* Bi14Te13S8 (space group R-3): r²SCAN+rVV10 1L electron affinity 4.56 eV, overall nucleus-to-nucleus thickness of the 2D sheet 7.26 Å, layer strain upon isolation from the bulk -0.3 %, interlayer distance in the bulk crystal 10.23 Å, shortest distance between atoms in adjacent layers 3.87 Å
* ZnAlAsSe (space group R3m), Al vacancy: r²SCAN with HSE06 band edges acceptor level (0/−1) above E_v 0.82 eV, acceptor level (0/−1) below E_c 1.60 eV, triple acceptor level (−2/−3) above E_v 1.84 eV, triple acceptor level (−2/−3) below E_c 0.57 eV